Computed values

According to LAK on r2SCAN geometries, an O atom (bonded to 1 In, 1 Ga and 1 Zn; 2.68 Å from the defect) at an O vacancy (charge +2; the missing O was bonded to 1 In and 2 Ga; nearest metals In at 2.0 Å, Ga at 2.7 Å, Ga at 3.0 Å, Ga at 3.2 Å and Ga at 3.7 Å) in low-density a-InGaZnO4 model with ρ = 4.75 g·cm⁻³ (remark: such values missed their lab check; a learned potential made the glass; includes a lasting rearrangement of the glass) has a ¹⁷O NMR quadrupolar coupling parameter C_Q of 3.42 MHz.